| compound | space group | method | result |
|---|---|---|---|
| TaNa3Se2S2 | Fmm2 | r2SCAN+rVV10 | closest Ta–S contact distance 2.25 Å; closest Ta–Se contact distance 2.43 Å; closest Na–S contact distance 2.87 Å |
| Ba5PdP | P21/m | r2SCAN+rVV10 | closest Ba–Pd contact distance 3.08 Å; closest Ba–P contact distance 3.12 Å |